Computed values

YCrSnO6 (space group Cc) by hybrid DFT (HSE06) → calculated lowest direct bandgap 1.83 eV, calculated energy gap including spin-orbit interaction 1.71 eV
Ra4NpN5 (space group I4) by hybrid DFT (HSE06) → calculated lowest direct bandgap 2.00 eV, calculated energy gap including spin-orbit interaction 1.39 eV, calculated minimum direct band gap with spin-orbit coupling 1.74 eV
Cs2NpSe3 (space group C2/m) by hybrid DFT (HSE06) → calculated lowest direct bandgap 2.07 eV
C10H8O4 (space group P-1) by hybrid DFT (HSE06) → calculated lowest direct bandgap 3.42 eV, calculated energy gap including spin-orbit interaction 3.37 eV
GdNHBr (space group P63mc) by hybrid DFT (HSE06) → calculated lowest direct bandgap 5.18 eV
Ba2AgP2 (space group C2/m) by hybrid DFT (HSE06) → calculated lowest direct bandgap 0.44 eV, calculated energy gap including spin-orbit interaction 0.45 eV, calculated minimum direct band gap with spin-orbit coupling 0.45 eV
Zn3GeF8 (space group Cm) by hybrid DFT (HSE06) → calculated lowest direct bandgap 6.15 eV, calculated energy gap including spin-orbit interaction 5.53 eV
Rb2NaSrCl5 (space group Cmc2_1) by hybrid DFT (HSE06) → calculated lowest direct bandgap 6.22 eV, calculated energy gap including spin-orbit interaction 6.21 eV